## NaTlO2 (space group No. 166)
r2SCAN results
Tl 6s PDOS per atom integrated over occupied states: 0.8
centroid of the occupied Tl 6s PDOS (E_VBM = 0): -4.89 eV
Tl 6p PDOS per atom integrated over occupied states: 0.8
centroid of the occupied Tl 6p PDOS (E_VBM = 0): -2.50 eV
O 2p PDOS per atom integrated over occupied states: 5.0
centroid of the occupied O 2p PDOS (E_VBM = 0): -1.58 eV

## Y5Pd4Si6 (space group No. 71)
r2SCAN results
Y 4d PDOS per atom integrated over occupied states: 2.1
occupied Y 4d band centre relative to EF: -2.61 eV
Pd 4d PDOS per atom integrated over occupied states: 9.2
occupied Pd 4d band centre relative to EF: -3.74 eV
Si 3p PDOS per atom integrated over occupied states: 3.0
occupied Si 3p band centre relative to EF: -3.10 eV

## Sc3Ag2Zn7 (space group No. 166)
r2SCAN results
Sc 3d PDOS per atom integrated over occupied states: 2.1
occupied Sc 3d band centre relative to EF: -1.51 eV
Ag 4d PDOS per atom integrated over occupied states: 9.8
occupied Ag 4d band centre relative to EF: -5.35 eV
Zn 3d PDOS per atom integrated over occupied states: 10
occupied Zn 3d band centre relative to EF: -7.52 eV

## CeThN2Te (space group No. 107)
r2SCAN results
Te 5p PDOS per atom integrated over occupied states: 4.6
centroid of the occupied Te 5p PDOS (E_VBM = 0): -1.76 eV

## K2NaCu2Cl6 (space group No. 12)
r2SCAN+U+rVV10 results
K 3p PDOS per atom integrated over occupied states: 6.0
occupied K 3p band centre relative to EF: -12.66 eV
Cu 3d PDOS per atom integrated over occupied states: 9.6
occupied Cu 3d band centre relative to EF: -2.86 eV
Cl 3p PDOS per atom integrated over occupied states: 5.7
occupied Cl 3p band centre relative to EF: -2.67 eV

## Li2ZnSnO4 (space group No. 7)
r2SCAN results
Zn 3d PDOS per atom integrated over occupied states: 10
centroid of the occupied Zn 3d PDOS (E_VBM = 0): -3.86 eV
Sn 5s PDOS per atom integrated over occupied states: 0.7
centroid of the occupied Sn 5s PDOS (E_VBM = 0): -5.69 eV
Sn 5p PDOS per atom integrated over occupied states: 1.0
centroid of the occupied Sn 5p PDOS (E_VBM = 0): -3.13 eV

## YPd7Te2 (space group No. 139)
r2SCAN results
Te 5p PDOS per atom integrated over occupied states: 4.1
occupied Te 5p band centre relative to EF: -4.89 eV

## Sc2Zn5In (space group Cmcm)
r2SCAN results
Sc 3d PDOS per atom integrated over occupied states: 2.1
occupied Sc 3d band centre relative to EF: -1.48 eV
Zn 3d PDOS per atom integrated over occupied states: 10
occupied Zn 3d band centre relative to EF: -7.46 eV
In 5s PDOS per atom integrated over occupied states: 1.4
occupied In 5s band centre relative to EF: -6.03 eV

## Ba4Rh2AgZn (space group No. 187)
r2SCAN+rVV10 results
Ba 5p PDOS per atom integrated over occupied states: 6.0
occupied Ba 5p band centre relative to EF: -14.12 eV
Rh 4d PDOS per atom integrated over occupied states: 9.0
occupied Rh 4d band centre relative to EF: -1.68 eV
Ag 4d PDOS per atom integrated over occupied states: 9.8
occupied Ag 4d band centre relative to EF: -5.12 eV

## TaNb4Si3 (space group No. 140)
r2SCAN results
Ta 5d PDOS per atom integrated over occupied states: 4.1
occupied Ta 5d band centre relative to EF: -2.53 eV
Nb 4d PDOS per atom integrated over occupied states: 4.3
occupied Nb 4d band centre relative to EF: -2.40 eV
Si 3p PDOS per atom integrated over occupied states: 2.8
occupied Si 3p band centre relative to EF: -3.67 eV

## CaAu2Zn2Ga2 (space group No. 166)
r2SCAN results
Ga 4p PDOS per atom integrated over occupied states: 2.9
occupied Ga 4p band centre relative to EF: -2.97 eV

## Ca2MgIn8 (space group No. 123)
r2SCAN results
In 5s PDOS per atom integrated over occupied states: 1.3
occupied In 5s band centre relative to EF: -5.12 eV
In 5p PDOS per atom integrated over occupied states: 2.2
occupied In 5p band centre relative to EF: -2.72 eV

## Ca3Ag4Zn2 (space group No. 12)
r2SCAN results
Ag 4d PDOS per atom integrated over occupied states: 9.9
occupied Ag 4d band centre relative to EF: -5.11 eV
Zn 3d PDOS per atom integrated over occupied states: 10
occupied Zn 3d band centre relative to EF: -7.48 eV

## FePt2 (space group P-62m)
r2SCAN results
Fe 3d PDOS per atom integrated over occupied states: 6.5
occupied Fe 3d band centre relative to EF: -3.60 eV
Pt 5d PDOS per atom integrated over occupied states: 9.0
occupied Pt 5d band centre relative to EF: -3.50 eV

## Cs3Pb2Cl4F3 (space group No. 44)
r2SCAN+rVV10 results
Cl 3p PDOS per atom integrated over occupied states: 5.6
centroid of the occupied Cl 3p PDOS (E_VBM = 0): -2.14 eV
F 2p PDOS per atom integrated over occupied states: 5.7
centroid of the occupied F 2p PDOS (E_VBM = 0): -3.34 eV

## C2H4N6O2 (space group C2/c)
r2SCAN+rVV10 results
C 2p PDOS per atom integrated over occupied states: 2.2
centroid of the occupied C 2p PDOS (E_VBM = 0): -6.11 eV
H 1s PDOS per atom integrated over occupied states: 0.5
centroid of the occupied H 1s PDOS (E_VBM = 0): -7.81 eV
O 2p PDOS per atom integrated over occupied states: 4.4
centroid of the occupied O 2p PDOS (E_VBM = 0): -3.78 eV